DFT (r2SCAN) run on monoclinic CdMnTe₂ in Cm, No. 8, ε_biax = -2% in the (001) plane finished: maximum first-shell Te–neighbour separation r_max = 2.830 Å, out-of-plane strain ε⊥ for the (001) orientation = 1.786 %
r2SCANh run on Cd3Mg3S2Te4 in P3m1 finished: calculated min. direct gap = 1.406 eV
LDA (VWN) run on Zn2SSe in Cm finished: calculated bandgap energy = 1.5 eV
LDA (VWN) run on tetragonal Zr₄TaN₄ in I4/m, No. 87, ε_biax = +3% in the (001) plane finished: DOS near EF (about ±0.2 eV) = 0.413 states/eV per atom